First-principles data

Task: estimate the LDA result for HgMnSSe (space group #8) (ε_biax = +4.5% in the (001) plane, all other strains zero).
Answer: calculated energy gap 0.00 eV

Q: What does LDA+SOC give for TaWS3Se (space group P3m1)?
A: The calculated energy gap is 0.00 eV.

Task: estimate the HSE06@PBE result for boron nitride (BN) (space group #42) ((010) biaxial strain, ε = -0.75%).
Answer: calculated energy gap 4.65 eV
In experiments on unstrained BN (hexagonal, P63/mmc), the band gap is 5.95 eV.

Task: estimate the MS2 result for β-cobalt (in the ferromagnetic phase).
Answer: calculated energy gap 0.00 eV
Measurements on Co (A1, Fm-3m) find a band gap of 0 eV (metallic, no gap).

Q: What does PBE0@PBE give for Sr2HfSnO6 (space group Fm-3m)?
A: The calculated energy gap is 6.21 eV.

Q: What does PW91 give for ZrGeO4 (space group Cmmm)?
A: The calculated energy gap is 1.19 eV.

Q: What does r2SCAN give for PdAuSn8 (space group C222) (+3% uniaxial strain along [010])?
A: The calculated energy gap is 0.00 eV.

Q: What does HSE06@PBE give for TaNbO₅ (space group #6) (under 4 GPa pressure)?
A: The calculated energy gap is 4.02 eV.